formula & symmetry & case & theory & remark & result \\
\hline
monoclinic HfO2 & P21/c & Ag on Hf's site, charge -2, spin 1/2, about C1 symmetry, nucleus: O with 4 Hf at 2.10 to 2.27 Å, 4.47 Å from the atom with the most spin & r²SCAN on HSE06 geometries & - & quadrupole coupling eQVzz/h of ¹⁷O -0.66 MHz; net spin on the atom (in its Voronoi cell) 0.016 electrons \\
argutite (GeO2) & - & defect pair of an aluminum-on-germanium substitution and a nitrogen-on-oxygen substitution (Al_{Ge}–N_{O}), charge +1, spin 1/2, about C1 symmetry, nucleus: O with 3 Ge at 1.85 to 1.92 Å, 2.5 Å from the atom with the most spin & r²SCAN on HSE06 geometries & this charge is never the stable one & quadrupole coupling eQVzz/h of ¹⁷O 7.58 MHz; net spin on the atom (in its Voronoi cell) 0.018 electrons \\
θ-Al2O3 & C2/m & interstitial H next to interstitial H, charge +1, spin 1/2, about C1 symmetry, nucleus: O with 3 Al at 1.77 to 1.87 Å, 2.19 Å from the atom with the most spin & r²SCAN on HSE06 geometries & this charge is never the stable one & quadrupole coupling eQVzz/h of ¹⁷O 2.78 MHz; net spin on the atom (in its Voronoi cell) 0.045 electrons \\
ordered Hf0.5Zr0.5O2 & Pc, no. 7 & defect pair of a lanthanum-on-zirconium substitution and a tungsten-on-hafnium substitution (La_{Zr}–W_{Hf}), polar orthorhombic phase, Hf and Zr in alternate (001) planes, charge -3, spin 1, about C1 symmetry, nucleus: O with 2 Zr at 2.00 to 2.10 Å and 1 W at 2.07 Å, 2.07 Å from the atom with the most spin & DD-PBE0 on HSE06 geometries & the sign means little, as η is near 1 & quadrupole coupling eQVzz/h of ¹⁷O 1.83 MHz \\
monoclinic ZrO2 & P21/c & Al on Zr's site next to Cl on O's site, charge -1, spin 1/2, on the O site with 3 Zr at a mean 2.09 Å, about C1 symmetry, nucleus: O with 4 Zr at 2.12 to 2.30 Å, 2.12 Å from the atom with the most spin & r²SCAN on HSE06 geometries & - & quadrupole coupling eQVzz/h of ¹⁷O 0.29 MHz; net spin on the atom (in its Voronoi cell) 0.068 electrons \\
rutile SnO2 & - & rhodium-on-tin substitution (Rh_{Sn}), charge +1, spin 1, about D2h symmetry, nucleus: O with 1 Rh at 1.95 Å and 2 Sn at 2.14 Å, 1.95 Å from the atom with the most spin, mean of 2 alike & PBEsol on HSE06 geometries & the sign means little, as η is near 1 & quadrupole coupling eQVzz/h of ¹⁷O 5.62 MHz \\
MgO & Fm-3m & Na on Mg's site next to a vacancy of Mg, charge 0, spin 3/2, about Cs symmetry, nucleus: O with 6 Mg at 2.09 to 2.16 Å, 2.77 Å from the atom with the most spin & r²SCAN on HSE06 geometries & - & quadrupole coupling eQVzz/h of ¹⁷O -1.53 MHz; net spin on the atom (in its Voronoi cell) 0.087 electrons \\
beta-Ga2O3 & - & strontium-on-gallium substitution (Sr_{Ga}), charge +1, spin 1, on the Ga site with 6 O at a mean 2.00 Å, about Cs symmetry, nucleus: O with 3 Ga at 1.87 to 2.08 Å, 2.36 Å from the atom with the most spin, mean of 2 alike & DD-PBE0 on HSE06 geometries & a lower, rearranged state exists; the sign means little, as η is near 1 & quadrupole coupling eQVzz/h of ¹⁷O 3.29 MHz \\
bixbyite Y2O3 & - & bismuth-on-yttrium substitution (Bi_{Y}), charge -3, spin 1/2, on the Y site with 6 O at a mean 2.28 Å, about C1 symmetry, nucleus: O with 3 Y at 2.20 to 2.26 Å and 1 Bi at 2.36 Å, 2.36 Å from the atom with the most spin & r²SCAN on HSE06 geometries & this charge is never the stable one & quadrupole coupling eQVzz/h of ¹⁷O -2.95 MHz; net spin on the atom (in its Voronoi cell) 0.061 electrons \\
ZrSiO4 & I41/amd & vacancy of O next to interstitial H, charge -2, spin 1/2, about C1 symmetry, nucleus: O with 1 Si at 1.72 Å and 2 Zr at 2.11 to 2.23 Å, 3.81 Å from the atom with the most spin & r²SCAN on HSE06 geometries & the sign means little, as η is near 1 & quadrupole coupling eQVzz/h of ¹⁷O -2.57 MHz \\
rutile TiO2 & P4_2/mnm, no. 136 & defect pair of a magnesium-on-titanium substitution and a magnesium-on-titanium substitution (Mg_{Ti}–Mg_{Ti}), charge -1, spin 1/2, about C1 symmetry, nucleus: O with 1 O at 1.32 Å, 1 Mg at 2.07 Å and 1 Ti at 2.16 Å, with the most spin & PBEsol on HSE06 geometries & this charge is never the stable one; the sign means little, as η is near 1 & quadrupole coupling eQVzz/h of ¹⁷O -13.8 MHz \\
HfSiO4 & I41/amd & P on Si's site next to Ti on Hf's site, charge 0, spin 1/2, about C2v symmetry, nucleus: O with 1 Si at 1.63 Å, 1 Ti at 2.09 Å and 1 Hf at 2.21 Å, 2.09 Å from the atom with the most spin, mean of 2 alike & r²SCAN on HSE06 geometries & the sign means little, as η is near 1 & quadrupole coupling eQVzz/h of ¹⁷O -2.62 MHz \\